Simulation summary

RPBE on r2SCAN+rVV10 geometries predicts that a ferroelectric o-phase (Pca21) Hf0.5Zr0.5O2 (001) layer between two grounded Ta-terminated TaN (111) contacts (8 cation planes thick, ordered alloy, rock-salt TaN strained to fit the film, abrupt single-domain model, polarization counted from cubic fluorite, with 1/2 O removed and 1/2 F added for each outermost cation at its top interface, polarized toward the top interface) (remark: the same calculation in HSE06 missed its lab check; an electrode reconstructed) has a Φn (P pointing away from the interface) of 0.73 eV, an electron barrier Φe at the interface with positive bound polarization charge of 1.40 eV, a φBp at the interface where P points from the electrode into the film of 3.43 eV and a Schottky barrier for holes ΦBp (P toward the contact) of 2.76 eV. r2SCAN+rVV10//rev-vdW-DF2 predicts that bond scission in SiHBr2* yielding SiHBr* + Br* on Si-terminated HfSi(210) (axes chosen so that b < c < a) (remark: the same calculation in rev-vdW-DF2 missed its lab check) has an activation energy from the adsorbed reactant of 0.10 eV. harmonic transition-state theory on r2SCAN+rVV10//rev-vdW-DF2 predicts that the reaction Al(CH3CH(CH2)CH3)2Cl* → Al(CH3CH(CH2)CH3)Cl* + CH3CH(CH2)CH3* on Al-terminated Ni2Al3(10-11) (remark: the same calculation in rev-vdW-DF2 missed its lab check on barriers) has a log10(kf/s⁻¹) at 200 °C of 7.7, a log10(kf/s⁻¹) at 300 °C of 8.6, a log10(kf/s⁻¹) at 400 °C of 9.2, a log10 of the reverse rate constant in s⁻¹ at 300 °C, per site at unit coverages of 4.8 and a log10 of the reaction probability per gas-surface collision at 300 °C of 0.0. r2SCAN with a full core hole gives an O atom (neighbours Ga at 1.84 Å (which has 4 O), Ga at 1.88 Å (4 O), Ga at 1.97 Å (3 O); 3.52 Å from the defect) at an O vacancy (charge 0; the missing O was bonded to 1 Ga and 3 Zn; nearest metals Ga at 1.6 Å, Zn at 1.7 Å, Zn at 2.6 Å, Zn at 2.8 Å and Ga at 3.2 Å) in amorphous gallium-zinc oxide (1:5 Ga:Zn) (remark: such values missed their lab check; a learned potential made the glass) an O K-edge absorption onset shift relative to the same atom without the defect of -0.05 eV and a change in oxygen K-edge X-ray absorption centroid energy from that of the same atom without the defect of -0.01 eV. DFT (PBEsol) predicts that Mo migration by the interstitial mechanism in BN (F-43m) (path: the lowest for long-range travel, charge +2) (remark: not checked against measurements) has a migration energy barrier of 1.64 eV. RPBE//rev-vdW-DF2 predicts that the reaction Ru(C6H6)(chd)* → Ru(cyclo[CH2CHCHCHCHCH])(C6H6)* + H* on Ru(10-15) precovered with 5.9 CO per nm² (1.69 nm² cell, chd: 1,3-cyclohexadiene) (remark: any barrier to entering the layer is left out) has an apparent activation energy relative to the gas-phase reactant of 0.92 eV. HSE06 on r2SCAN geometries predicts that a Ga atom (neighbours O at 1.82, 1.84, 1.88 and 1.89 Å; nearest metal Ga at 2.94 Å; 4.28 Å from the defect) at an O vacancy holding one H (charge 0; as H on metal; the missing O was bonded to 2 Ga and 1 Zn; nearest metals Ga at 1.8 Å, Ga at 2.0 Å, Zn at 2.4 Å, Ga at 3.6 Å and Ga at 3.6 Å) in amorphous gallium-zinc oxide (2:1 Ga:Zn) (remark: a learned potential made the glass; it may ionize in a larger cell; this form is never the stable one in HSE06) has a s contribution to the local spin moment in the PAW sphere of 0.004 electrons, a p-electron spin moment of the atom within its PAW sphere of 0.004 electrons and a d-orbital spin population in the atom's PAW sphere of 0.001 electrons. r2SCAN with HSE06 band edges + a polaron self-interaction correction gives a substitutional Cu impurity at the Zn site in ordered Mg0.125Zn0.875Se (F-43m, No. 216) (ordered compound, not a random alloy, Wyckoff site 4b, 4 × Se at d_avg = 2.47 Å) (remark: less sure for a partly filled d or f shell; the host's gap may be too narrow; this method missed its lab check) a charge-state transition level (0/-1) referenced to the VBM of 1.22 eV and a charge-state transition level (0/-1) under the CBM of 1.28 eV. HSE06 on r2SCAN geometries gives an O atom (neighbours Ga at 1.86 Å (which has 4 O), Zn at 1.92 Å (4 O), In at 2.15 Å (5 O); 2.91 Å from the defect) at an O vacancy (charge 0; the missing O was bonded to 3 In; nearest metals In at 1.7 Å, In at 2.0 Å, In at 2.3 Å, Ga at 3.0 Å and Ga at 3.5 Å) in a-In–Ga–Zn–O with cation ratio In:Ga:Zn = 3:2:1 (remark: such values missed their lab check; a learned potential made the glass) a ¹⁷O quadrupolar coupling constant C_Q of 5.33 MHz and a ηQ of 0.31. HSE06 hybrid DFT gives Ni on C's site in C (Fd-3m) (charge +1, spin 1/2, about C2v symmetry, nucleus: C with 4 C at 1.52 to 1.55 Å, 3.91 Å from the atom with the most spin, mean of 2 alike) an A(¹³C) principal value (smallest in magnitude) of 19.6 MHz, a ¹³C hyperfine principal value A2 (intermediate in magnitude) of 19.7 MHz, a ¹³C hyperfine tensor eigenvalue with the largest absolute value of 31.8 MHz and a part of the ¹³C hyperfine constant a_iso due to core-electron spin polarization of -3.82 MHz. r2SCAN on HSE06 geometries gives a complex of a substitutional Mg impurity at the Ti site and a substitutional F impurity at the O site in tetragonal TiSrO3 (I4/mcm, No. 140) (charge state 0, S = 1/2, at the O site coordinated by 4 Sr and 2 Ti at an average distance of 2.49 Å, approximately C1 symmetry) (remark: this charge is never the stable one; some of the distortion may be the host's own) a total spin population on the F atoms of 0.00 electrons, a total spin population on the Mg atoms of 0.00 electrons, a total spin population on the O atoms of 1.08 electrons, a total spin population on the Sr atoms of -0.01 electrons and a total spin population on the Ti atoms of -0.06 electrons. DD-r2SCAN predicts that a complex of a substitutional B impurity at the Be site and a substitutional B impurity at the Be site in wurtzite BeO (global-minimum configuration found for each charge state) (remark: not checked against measurements) has a ΔV_rel (q = -1, EF = EV) of 8.1 Å³, a ΔV_rel (q = -1, EF = EC) of 0.0 Å³, a linear strain dependence of the formation energy under in-plane biaxial tension on (001), defect charge -1, Fermi level pinned at the valence band edge of -328 meV/%, a dE_f/dε for uniaxial stress ∥ [100] (ε > 0 in tension, q = -1, EF = E_VBM, min. over orientations) of -170 meV/% and an upper limit over orientations of the formation energy vs. tensile strain slope, uniaxial stress along [100], charge -1, Fermi energy at the valence band edge of -39 meV/%. HSE06+D3(BJ)//r2SCAN+rVV10 gives Rh_2/m-HfO2(-111) with 2.3 terminal OH/nm² and 2.3 bridging OH/nm² (lowest-lying isomer found, unreacted with the support) (remark: the same calculation in r2SCAN+rVV10 missed its lab check; may include a change of the surface itself; rests on an intact structure that is metastable against reacting with the surface) an average adatom–adatom binding energy per atom of the cluster, isolated-adatom reference (positive = attractive) of 0.08 eV and an energy to remove one atom from the cluster as an isolated adatom of 0.17 eV. HSE06 ΔSCF on r2SCAN+rVV10 geometries gives a C atom (bonded to 3 H and N; one of 4 alike) of intact adsorbed Hf(NEtMe)4 on bare (10-10) face of AlN (surface coverage 0.59 nm⁻²) (remark: its lab check passed, but had no case like this; partly dissociated, with a bond stretched by over 18%; at best metastable, as a reacted form is lower) a C 1s BE (vs. E_vac of the adsorbate-free surface, one-point calibration to experiment) of 290.30 eV. HSE06 (partly with r2SCAN force constants) + T-matrix and Boltzmann transport predicts that a substitutional Co impurity at the Ga site in wurtzite GaN (charge state +2, free-carrier scattering neglected, defect concentration 1 × 10²⁰ cm⁻³, directionally averaged) (remark: the same calculation in r2SCAN missed its lab check on dopants that give free carriers; the defect's scattering is probably a little low; the change in the bonds probably reaches beyond the atoms calculated; from a small supercell, whose images affect the defect strongly) has a κ_lat at 300 K with the defect modeled as a pure force-constant perturbation of 162 W m⁻¹ K⁻¹. harmonic transition-state theory on optB88-vdW//rev-vdW-DF2 gives the reaction Ti(CH3NCH2)(N(CH3)2)2(Cp)* → Ti(N(CH3)2)2(Cp)* + CH3NCH2* on Si/Ti-terminated C54-TiSi2(131) (axes a < b < c) (remark: the same calculation in rev-vdW-DF2 missed its lab check on barriers; a bond is so stretched that an adsorbate may be little more than its pieces; the barrier may be too low, as DFT didn't follow the whole path; an earlier saddle may be higher) a log10(kf/s⁻¹) at 200 °C of 8.8, a log10(kf/s⁻¹) at 300 °C of 9.4 and a log10(kf/s⁻¹) at 400 °C of 9.9. DFT (PBEsol) predicts that Mn diffusion along the Σ11 (113)[1-10] symmetric tilt grain boundary in fcc Ir (remark: the same calculation in r2SCAN missed its lab check) has a Mn_Ir–V_Ir pair migration barrier along [1-10] of 1.19 eV and a Mn_Ir–V_Ir pair migration barrier along [33-2] of 2.56 eV. HSE06 hybrid DFT gives Ge on Si's site next to vanadium (V, which isn't a vacancy) on Si's site in 4H-SiC (P63mc) (4H polytype, charge 0, spin 1/2, on the hexagonal site of Si and the quasi-cubic site of Si, about Cs symmetry, nucleus: Si with 4 C at 1.86 to 1.89 Å, 3.09 Å from the atom with the most spin, mean of 2 alike) (remark: the isotropic part lacks core polarization) a smallest-magnitude principal value of the ²⁹Si hyperfine tensor of -21.9 MHz, a ²⁹Si hyperfine parameter A2 (principal values ordered by magnitude) of -22.3 MHz and a ²⁹Si HF tensor principal value Aii (largest in magnitude) of -26.4 MHz. harmonic transition-state theory on optB88-vdW//rev-vdW-DF2 gives the elementary step Si3H8* → SiH3SiH2* + SiH3* on NiSi(111) (Ni/Si termination) precovered with 1.9 acetylacetonate per nm² (1.54 nm² cell, acac: acetylacetonate) (remark: the same calculation in rev-vdW-DF2 missed its lab check on clean surfaces' barriers; an adsorbed state may be short-lived; the surface itself rearranges; only an estimate, as no saddle converged) a log10(kf/s⁻¹) at 200 °C of -0.7, a log10(kf/s⁻¹) at 300 °C of 1.2 and a log10(kf/s⁻¹) at 400 °C of 2.6. PBEsol on r2SCAN geometries predicts that K on Ti's site in TiAl3 (I4/mmm) (rich limits set by the pure elements or spontaneous vacancies, ignoring other compounds) (remark: not checked against measurements) has a solution energy of K under Ti-rich conditions, relative to bulk K of 5.02 eV and a solution energy of K under Al-rich conditions, relative to bulk K of 3.40 eV. dielectric-dependent range-separated hybrid r2SCAN predicts that substitutional Ru on the Mo site with an adjacent H adatom in freestanding single-layer 2H-MoS2 has a most positive stable charge state of 1 e and a minimum stable defect charge q_min of -1 e. HSE06 hybrid DFT predicts that an Ag interstitial defect in YAG (Al5Y3O12) (Ia-3d, No. 230) (atoms exchanged with reservoirs of the pure elements) (remark: a lower state may be missing; not checked against measurements) has a formation energy with the Fermi level at midgap of 5.69 eV, a preferred defect charge q with the electron chemical potential at mid-gap of 1 e, an E_form at the VBM (q = +3) of 0.40 eV, an E_form at the VBM (q = +2) of 1.25 eV and an E_form at the VBM (q = +1) of 2.55 eV. TASK on r2SCAN geometries gives InAlP2 (P-4m2) with O on 6.25% of the P sites (1.4×10²¹ cm⁻³) (ordered alloy, periodic array of neutral dopants, at the undoped r2SCAN lattice, no spin-orbit coupling) (remark: not checked against measurements) an energy of the conduction valley at 0.21 of the way from Γ to Z relative to the band edge in the undoped host of 0.113 eV, a change on doping in the energy of the conduction valley at 0.21 of the way from Γ to Z relative to the band edge of -0.023 eV and a R-valley energy referenced to the CBM in the undoped host of 0.117 eV. r2SCAN-D4//ωB97X-D3(BJ) gives the gas-phase oxidative addition Ir(hfac)(CO)2 + SiH4 → IrH(SiH3)(hfac)(CO)2 (hfac: hexafluoroacetylacetonate) (remark: the same calculation in ωB97M-V missed its lab check on activation energies) an activation enthalpy at 298 K relative to the separated reactants on the singlet surface of 45.2 kJ/mol. PBEsol on rescaled r2SCAN geometries gives a free-standing 1.39 nm thick (0001) film of Ti (P63/mmc) (6 atomic layers, 300 K, current along [11-20]) (remark: not checked against measurements; functionals differ widely on its moments) a Sharvin conductance per unit width of 15.8 G₀/nm, a Sharvin conductance per unit area of 0.893 ×10¹⁵ S/m², a ballistic conductance per area normalized to the bulk value of 1.37, a (σ/τ)/(σ/τ)_bulk at equal constant τ of 1.10 and a majority-spin ballistic conductance fraction G_maj/(G_maj + G_min) of 51 %. transition-state theory on r2SCAN+rVV10 predicts that a single Au adatom on Cu(111) under 1.5% of biaxial compression (remark: not checked against measurements; only a scale, as the barrier is under 3 kT) has a hopping rate per path in the easiest direction at 25 °C of 1.4e+11 s⁻¹, a hopping rate per path in the easiest direction at 100 °C of 2.2e+11 s⁻¹, a hopping rate per path in the easiest direction at 250 °C of 3.5e+11 s⁻¹ and a hopping rate per path in the easiest direction at 400 °C of 4.5e+11 s⁻¹. HSE06 hybrid DFT gives a complex of a substitutional Sc impurity at the Mg site and a substitutional B impurity at the Mg site in MgO (Fm-3m, No. 225) (charge +1, spin 1/2, about Cs symmetry, nucleus: B with 3 O at 1.53 to 1.54 Å and 3 Mg at 2.53 Å, part of the defect and with the most spin) a boron-11 quadrupole coupling constant (QCC) of -1.43 MHz, a quadrupolar asymmetry parameter ηQ of 0.09, a net spin within the atom's Voronoi cell of 0.659 electrons, an atomic s spin population ρs (PAW sphere) of 0.127 electrons and an atomic p spin population ρp (PAW sphere) of 0.275 electrons. r2SCAN meta-GGA predicts that Al3Ir (P63/mmc, No. 194) (structure type Na3As, shear plane (11-20), shear direction [1-100], other σij = 0) has a strain normal to the shear plane at 1.4% shear strain of 0.0 %, a strain normal to the shear plane at 3.5% shear strain of 0.0 %, a strain normal to the shear plane at 7% shear strain of 0.5 %, a strain normal to the shear plane at 10.5% shear strain of 1.5 %, a strain normal to the shear plane at 14% shear strain of 2.4 % and a strain normal to the shear plane at 17.5% shear strain of 3.2 %. r2SCAN with HSE06 band edges predicts that a P interstitial defect in C-type La2O3 (growth conditions chosen to minimise the dopant's formation energy, P chemical potential -0.62 eV referenced to the element) (remark: a lower state may be missing; not checked against measurements) has an E_form at the VBM (q = -3) of 13.41 eV and a formation energy with the Fermi level at midgap of 1.05 eV. r2SCAN meta-GGA gives a free-standing 3.05 nm thick (112) film of Al3Hf (I4/mmm) (D022 structure, 13 atomic layers, 300 K, current along [11-1], by projection on atomic spheres) a relative contribution of atomic layer 7 from the top (aluminum and hafnium) to the ballistic conductance of 7.0 %. optB88-vdW on rev-vdW-DF2 geometries gives an ordered monolayer of the phosphonic acid C18H39O3P (R-PO(OH)2 → RPO3H* + H*, R = octadecyl, H* on a surface anion) on bare β-Ga2O3(010) (areal density 1.46 nm⁻², 1-molecule supercell) (remark: this kind of calculation missed its lab check; such changes were mostly too negative; protons moved, so the layer isn't quite the equation's product) a ΔΦ (vacuum level shift, no band bending) of -0.37 eV. DD-r2SCAN gives a complex of a Na interstitial defect and a substitutional Al impurity at the Si site in alpha-quartz SiO2 (global-minimum configuration found for each charge state) (remark: not checked against measurements) a charge-state transition level (+1/0) referenced to the VBM of 2.13 eV, a pressure coefficient of ε(+1/0) − EV of 24 meV/GPa and a pressure derivative of the (+1/0) level depth below the conduction-band minimum of 105 meV/GPa.